Simulation summary

When a (010)-oriented Sb₂Te₃ surface [Immm] (9.4 Å thick layer) is calculated with PBE+D3(BJ) (remark: doubtful: it includes the strain energy of another functional's geometry), the surface energy is 0.48 J/m². We ran EAM (force field) on the (010) surface of CoPtCu5 [Cm] (3.9 Å film) and found that its surface energy is 2.17 J/m². We ran DFT-PBE on the (010) surface of monoclinic HfO2 [P21/c] (10.3 Å film) (remark: doubtful: it includes the strain energy of another functional's geometry) and found that its surface energy is 2.56 J/m². When a (110)-oriented ordered HfTa₀.₅Nb₀.₅C₂ surface [P4/mmm] (6.8 Å thick layer) is calculated with RPBE (remark: doubtful: it includes the strain energy of another functional's geometry), the surface energy is 1.41 J/m². We ran DFT-PBEsol on a (112̄0)-oriented ordered GaAs₀.₈Sb₀.₂ surface [R3m] (8.1 Å thick layer) and found that its surface energy is 0.61 J/m². We ran DFT-PBE on the (010) surface of CdZn3O4 [Cm] (6.6 Å film) (remark: doubtful: it includes the strain energy of another functional's geometry) and found that its surface energy is 0.94 J/m². When the (110) surface of SrAg2 [Imma] (8.0 Å film) is calculated with MACE-MPA-0 (machine-learned potential), the surface energy is 0.64 J/m². When a (101̄0)-oriented Li₄SrP₂ surface [R3̄m] (3.7 Å thick layer) is calculated with DFT-PBE (remark: doubtful: it includes the strain energy of another functional's geometry), the surface energy is 0.81 J/m². When a (110)-oriented pyrite PdSe₂ surface (9.0 Å thick layer) is calculated with MACE-MPA-0 (machine-learned potential), the surface energy is 0.48 J/m². When the (010) surface of Ta2O5 [Cmmm] (6.6 Å film) is calculated with DFT-PBEsol (remark: doubtful: it includes the strain energy of another functional's geometry), the surface energy is 0.83 J/m². When the (100) surface of GdRuPdSi2 [I-4m2] (8.2 Å film) is calculated with DFT-PBE, the surface energy is 1.74 J/m². We ran DFT-PBEsol on a (100)-oriented Ni₂InBi surface [Pmn2₁] (8.1 Å thick layer) and found that its surface energy is 1.04 J/m². We ran r2SCAN+D3(BJ) on the (110) surface of chalcopyrite CuInS2 [I-42d] (7.9 Å film) (remark: doubtful: it includes the strain energy of another functional's geometry) and found that its surface energy is 0.66 J/m². We ran revPBE+D3(BJ) on a (110)-oriented fluorite-type LaH₂ surface (4.0 Å thick layer) and found that its surface energy is 1.13 J/m². When a (110)-oriented ordered Ta₀.₅Nb₀.₅Ru surface [P4/mmm] (4.3 Å thick layer) is calculated with DFT (LDA) (remark: doubtful: it includes the strain energy of another functional's geometry), the surface energy is 2.89 J/m². We ran vdW-DF-cx on a (100)-oriented Pd₄S surface [P4̄2₁c] (7.8 Å thick layer) (remark: doubtful: it includes the strain energy of another functional's geometry) and found that its surface energy is 1.81 J/m². When a (110)-oriented ReSTe surface [F4̄3m] (8.8 Å thick layer) is calculated with PET-OMAD-S (machine-learned potential), the surface energy is 1.22 J/m². When a (001)-oriented NiAl surface [P2₁3] (9.3 Å thick layer) is calculated with MACE-MPA-0 (machine-learned potential), the surface energy is 1.79 J/m². When the (11-20) surface of NaAuTe [P63/mmc] (7.1 Å film) is calculated with MS2 (remark: doubtful: it includes the strain energy of another functional's geometry), the surface energy is 0.27 J/m². We ran DFT-PBE on a (112̄0)-oriented ordered In₀.₂Ga₀.₈Sb surface [R3m] (4.5 Å thick layer) and found that its surface energy is 0.32 J/m². We ran DFT (r2SCAN) on a (010)-oriented MgSc₂GeO₆ surface [P2₁/c] (5.3 Å thick layer) and found that its surface energy is 1.47 J/m². We ran PET-OMat-S (machine-learned potential) on the (11-20) surface of Cd2SSe [R3m] (4.2 Å film) and found that its surface energy is 0.24 J/m². We ran WC on a (001)-oriented ordered Hf₀.₅Ti₀.₅O₂ surface [P2₁/c] (10.4 Å thick layer) (remark: doubtful: it includes the strain energy of another functional's geometry) and found that its surface energy is 1.31 J/m². When TiO2 (rutile, P42/mnm) is measured, the mean surface energy is 2.2 J/m² (surface enthalpy). When a (010)-oriented baddeleyite TiO₂ surface (7.3 Å thick layer) is calculated with DFT-PBEsol, the surface energy is 1.96 J/m².